First-principles data

r2SCAN gives the As(N) defect in beta-N₄Si₃ (6h Wyckoff site, 3 Si neighbours, mean distance 1.74 Å) a nearest-neighbour distance dNN of As (neighbour: Si), charge +2 of 2.30 angstrom, an off-center distance of the As dopant, charge state +2 of 1.25 angstrom, a nearest-neighbour distance dNN of As (neighbour: Si), charge 0 of 2.17 angstrom, an off-center distance of the As dopant, charge state 0 of 0.93 angstrom, a nearest-neighbour distance dNN of As (neighbour: Si), charge -2 of 2.20 angstrom and an off-center distance of the As dopant, charge state -2 of 0.93 angstrom.